According to DFT-LDA, AlSe (R-3m) has a lowest Γ-point phonon frequency excluding acoustic modes (imaginary reported as negative) of 62.04 cm-1.
According to DFT (PBEsol), CaSb<sub>2</sub>SnO<sub>6</sub> (R3) (+1.5% shear strain between [1-100] and [0001]) has a static k value of 10.
At the HSE06 hybrid DFT level, double perovskite barium indium tantalate (remark: without LO-TO splitting) shows a highest phonon wavenumber at q = 0 (without LO–TO splitting) of 831 cm-1.
At the EAM (force field) level, ZrPtCuAl (F-43m) shows a C<sub>11</sub> of 114.5 GPa, a C<sub>12</sub> of 119.7 GPa and a C<sub>44</sub> of 42.84 GPa.
At the MACE-MPA-0 (machine-learned potential) level, Ca<sub>2</sub>PdAuP<sub>2</sub> (P-6m2) (remark: without LO-TO splitting) shows a highest phonon wavenumber at q = 0 (without LO–TO splitting) of 250 cm-1.
At the DFT (PBEsol) level, aurous sulfide (Au<sub>2</sub>S) (P2<sub>1</sub>/m) shows a calculated density of 11.46 g/cm^3, a mean nearest-neighbor separation of 2.355 angstrom, a lattice parameter a of 4.348 angstrom, a lattice parameter b of 7.306 angstrom, a c of 4.366 angstrom and an angle between the a and c axes of the conventional cell of 117.1 deg. In the lab, Au2S (cubic, Pn-3m) shows a density of 11 g/cm³ (298 K).
At the WC level, TaV<sub>2</sub>N<sub>3</sub> (P4/mmm) (on the lattice of TaNb2N3) shows a magnetic moment per atom of 0.1 μ_B/atom.
According to r²SCAN+SOC, YAu<sub>5</sub> (P6/mmm) has a formation energy from the elements of -0.4 eV/atom.
At the rev-vdW-DF2 level, indigane (InH<sub>3</sub>) (Immm) shows a mean atomic volume of 12 Å^3/atom.
At the HSE06 hybrid DFT level, Mg<sub>2</sub>B (P-3m1) shows a lowest Γ-point phonon frequency excluding acoustic modes (imaginary reported as negative) of 78.84 cm-1.
According to HSE06+BSE, wurtzite-derived Mg<sub>2</sub>PN<sub>3</sub> has a binding energy E<sub>b</sub> of the lowest-energy direct exciton of 0.612 eV and a real part of the complex refractive index at 589 nm with excitonic effects of 2.157.
According to HSE06 hybrid DFT, Ce<sub>2</sub>N<sub>2</sub>Se (P-3m1) (-2% biaxial strain in the (0001) plane) has a computed bandgap energy of 2.0 eV.
At the r2SCAN meta-GGA level, ordered In<sub>0.5</sub>Ga<sub>0.5</sub>S (Pmn2<sub>1</sub>) (remark: without LO-TO splitting) shows a highest phonon wavenumber at q = 0 (without LO–TO splitting) of 371 cm-1.
According to r2SCAN meta-GGA, MgY<sub>2</sub>Cu (P4mm) has a near-Fermi-level density of states (DOS, window half-width ≈ 0.2 eV) of 1.235 states/eV per atom, a mean Fermi velocity ⟨v<sub>F</sub>⟩ of 3.185 10⁵ m/s, a free-carrier plasma energy averaged over all directions of 4.277 eV, a Drude plasma frequency for light polarized in the basal plane of 4.206 eV, an intraband plasma frequency ω<sub>p</sub> (E ∥ c) of 4.417 eV and a ρ × λ (directional average) of 10.26 10⁻¹⁶ Ω m².
At the DFT (PBEsol) level, ordered Zr<sub>2</sub>Ge<sub>0.5</sub>Si<sub>0.5</sub> (I422) (remark: without LO-TO splitting) shows a highest phonon wavenumber at q = 0 (without LO–TO splitting) of 326 cm-1.
At the PET-OMAD-S (machine-learned potential) level, YWO4 (Cmmm) (-1% biaxial strain in the (001) plane) shows a lowest Γ-point phonon frequency excluding acoustic modes (imaginary reported as negative) of 46.14 cm-1.
At the HSE06 hybrid DFT level, Ge5Si3C6 (Cm) shows a computed bandgap energy of 0.0 eV.
At the HSE06 hybrid DFT level, ordered Hf<sub>0.5</sub>Ti<sub>1.5</sub>RuPtSb<sub>2</sub> (C2) shows a Ti–neighbour distance averaged over the 10 closest atoms of 2.913 angstrom and a Hf–neighbour distance averaged over the 10 closest atoms of 2.933 angstrom.
At the MACE-MPA-0 (machine-learned potential) level, LaAuZn<sub>2</sub>Ga (I4mm) shows a C<sub>44</sub> of 33.62 GPa, a Poisson's ratio (Hill) of 0.346, a longitudinal acoustic velocity (polycrystalline average) of 3.447 km/s, a transverse acoustic velocity v<sub>T</sub> in polycrystalline form of 1.672 km/s and an elastic Debye temperature θ<sub>D</sub> of 203.3 K.
According to DFT-LDA, WPt<sub>3</sub> (P4/mmm) has a mean atomic volume of 15 Å^3/atom.
At the r2SCAN meta-GGA level, CsRbPbBrI3 (Imm2) shows a hole effective mass m<sub>h</sub>* harmonically averaged over directions of 0.318 m_e and an ω<sub>max</sub>(Γ) of the simulation cell of 98.81 cm-1.
At the r²SCAN+rVV10 level, NbRuMo<sub>2</sub> (P4/mmm) shows a near-Fermi-level density of states (DOS, window half-width ≈ 0.2 eV) of 1.000 states/eV per atom and a mean Fermi velocity ⟨v<sub>F</sub>⟩ of 3.913 10⁵ m/s.
According to DFT-LDA, SrOsRuO6 (P312) has a transverse acoustic velocity v<sub>T</sub> in polycrystalline form of 2.424 km/s and an elastic Debye temperature θ<sub>D</sub> of 343.5 K.
According to r2SCAN meta-GGA, Ti<sub>2</sub>Mn<sub>3</sub>Fe (R-3m) (remark: doubtful) has a magnetic moment per atom of 0.9 μ_B/atom.